PBEsol gives ordered K₀.₅Na₀.₅TaO₃ (Amm2) (+4.5% biaxial strain in the (001) plane, other dimensions held) a lowest optical phonon at the zone centre (negative if imaginary) of -246.8 cm⁻¹, a mean electronic relative permittivity of 5.271 and a long-wavelength refractive index (mean over directions) of 2.296.
LDA predicts that carbon disulfide (CS₂) (P4₂/mnm) (at 1 GPa) has a lowest optical phonon at the zone centre (negative if imaginary) of 72.92 cm⁻¹.
PET-OMAD-S (machine-learned potential) predicts that Hf₃ZrCN₂ (R3m) has a lowest optical phonon at the zone centre (negative if imaginary) of 65.68 cm⁻¹.
r2SCAN predicts that MgAu₂SiSe₄ (I-42m) has a lowest optical phonon at the zone centre (negative if imaginary) of -39.32 cm⁻¹.
LDA predicts that NbRuCoAl (Pmmm) has a lowest optical phonon at the zone centre (negative if imaginary) of 143.3 cm⁻¹.
MACE-MPA-0+D3(BJ) (machine-learned potential) predicts that ordered RbO₄I₀.₅Br₀.₅ (I-4m2) has a lowest optical phonon at the zone centre (negative if imaginary) of -55.75 cm⁻¹.
MACE-MPA-0 (machine-learned potential) gives NiIn₅ (Pmma) a lowest optical phonon at the zone centre (negative if imaginary) of 18.42 cm⁻¹.
LDA predicts that Co2Ga2Se5 (P-3m1) (remark: doubtful) has a lowest optical phonon at the zone centre (negative if imaginary) of 22.60 cm⁻¹.
r2SCAN+D3(BJ) gives C₁₄H₁₂F₁₂I₂N₂ (P-1) (at 2 GPa) a lowest optical phonon at the zone centre (negative if imaginary) of 40.84 cm⁻¹.
HSE06 gives alpha-niobium dioxide (I4₁/a) (-1% biaxial strain in the (001) plane) a lowest optical phonon at the zone centre (negative if imaginary) of 73.13 cm⁻¹.
rVV10 predicts that HfWSe4 (P2/m) has a lowest optical phonon at the zone centre (negative if imaginary) of 52.86 cm⁻¹.
r2SCAN predicts that NaC₉H₇O₇ (P-1) (-0.5% uniaxial strain along [001]) has a lowest optical phonon at the zone centre (negative if imaginary) of 56.03 cm⁻¹, a mean electronic relative permittivity of 2.615 and a long-wavelength refractive index (mean over directions) of 1.617.
PBEsol predicts that MnIrCoPb (F-43m) has a lowest optical phonon at the zone centre (negative if imaginary) of 146.0 cm⁻¹.
PBEsol predicts that BaSr₂Ag₄ (Immm) has a lowest optical phonon at the zone centre (negative if imaginary) of 43.72 cm⁻¹.
MACE-MPA-0 (machine-learned potential) gives Sc2Zn5Ga (Amm2) a lowest optical phonon at the zone centre (negative if imaginary) of 57.75 cm⁻¹.
EAM (force field) predicts that Pt₇Al₃ (C2/m) has a lowest optical phonon at the zone centre (negative if imaginary) of 60.69 cm⁻¹.